Calculated properties

When Ca2C3 in Pnnm, No. 58 is calculated with PBEsol, the static dielectric constant ε0 is 12.
We ran PBEsol on RbLi2F3 in I4/mmm, No. 139 and found that its static dielectric constant ε0 is 8.
When FrLiHgS2 in I-4m2, No. 119 is calculated with PBEsol (remark: doubtful), the static dielectric constant ε0 is 14.
We ran PBEsol on CsY2TlSe4 in P-6m2 and found that its static dielectric constant ε0 is 16.
When ordered CuAlSeTe0.5S0.5 in P1, No. 1 is calculated with PBEsol (remark: doubtful), the static dielectric constant ε0 is 11.
When NaAlPb2O6 in R3, No. 146 is calculated with PBEsol (remark: doubtful), the static dielectric constant ε0 is 15.
We ran PBEsol on Ti2N2O in Cmc21, No. 36 and found that its static dielectric constant ε0 is 12.
When ZnHfN2 in R-3m, No. 166 is calculated with PBEsol, the static dielectric constant ε0 is 30.
When Ba2NH in P-3m1, No. 164 is calculated with PBEsol, the static dielectric constant ε0 is 23.
When Sr2ScBiO6 in R-3 is calculated with PBEsol, the static dielectric constant ε0 is 50.
We ran r²SCAN+D3(BJ)-ATM on ScCuSeS in Cm, No. 8 and found that its static dielectric constant ε0 is 19.
When Sn2SeSO10 in C2, No. 5 is calculated with PBEsol, the static dielectric constant ε0 is 9.
When AlSiO3 in P-31m, No. 162 is calculated with PBEsol, the static dielectric constant ε0 is 7.
We ran PBEsol on K2RbAg3O6 in P2/m, No. 10 (remark: doubtful) and found that its static dielectric constant ε0 is 9.
We ran PBEsol on Cs2PtHgBr6 in I4/mmm, No. 139 (remark: doubtful) and found that its static dielectric constant ε0 is 16.
We ran PBEsol on ScSiGeTaO8 in I-4m2, No. 119 and found that its static dielectric constant ε0 is 15.